First-principles data

| formula | symmetry | system | functional | average distance between Sb and its 9 nearest neighbours [Å] |
|---|---|---|---|---|
| orthorhombic Ba3BiSbSr | Imm2 | superlattice, 1/1 stacking | PBE | 3.703 |